First-principles data

r²SCAN on HSE06 geometries run on beta-Ga2O3 (C2/m, monoclinic), Li replacing Ga paired with H in an interstitial position, charge +1, spin 1, on the Ga site with 4 O at a mean 1.84 Å, about Cs symmetry finished: total spin-up minus spin-down population of the Ga atoms = -0.04 electrons, total spin-up minus spin-down population of the H atoms = 0.00 electrons, total spin-up minus spin-down population of the Li atoms = -0.01 electrons, total spin-up minus spin-down population of the O atoms = 2.05 electrons
hybrid DFT (HSE06) run on wurtzite GaN, Mo in an interstitial position, q = +1, S = 1/2, approximately C_3v symmetry finished: total spin-up minus spin-down population of the Ga atoms = 0.05 electrons, total spin-up minus spin-down population of the Mo atoms = 0.78 electrons, total spin-up minus spin-down population of the N atoms = 0.18 electrons
r²SCAN on HSE06 geometries run on GaInO4Zn (P2/m, monoclinic), Li replacing Zn paired with antisite Zn on the Ga sublattice, row-ordered Ga/Zn, q = -1, S = 1/2, approximately C1 symmetry finished: total spin-up minus spin-down population of the Ga atoms = 0.00 electrons, total spin-up minus spin-down population of the In atoms = 0.00 electrons, total spin-up minus spin-down population of the Li atoms = -0.01 electrons, total spin-up minus spin-down population of the O atoms = 1.00 electrons, total spin-up minus spin-down population of the Zn atoms = 0.01 electrons